With hybrid DFT (HSE06), we obtain for Rh_Sn in rutile SnO2 (P42/mnm) (charge +1, spin 1, about D2h symmetry, nucleus: Sn with 6 O at 2.05 to 2.14 Å, 3.72 Å from the atom with the most spin, mean of 4 alike) (remark: the isotropic part lacks core polarization) an A(¹¹⁹Sn) principal value (smallest in magnitude) of 24.5 MHz, an intermediate-magnitude principal component of the tin-119 hyperfine interaction of 26.9 MHz and a largest-magnitude ¹¹⁹Sn A-tensor principal component of 27.3 MHz. Calculations on Sn_Hf-Sn_Hf in monoclinic HfO2 (P21/c) (charge -1, spin 1/2, about C1 symmetry, nucleus: Sn with 6 O at 2.03 to 2.21 Å, part of the defect, 4.0 Å from the atom with the most spin) with hybrid DFT (HSE06) (remark: this charge is never the stable one; the isotropic part lacks core polarization) yield an A(¹¹⁹Sn) principal value (smallest in magnitude) of -643 MHz, an intermediate-magnitude principal component of the tin-119 hyperfine interaction of -643 MHz and a largest-magnitude ¹¹⁹Sn A-tensor principal component of -665 MHz.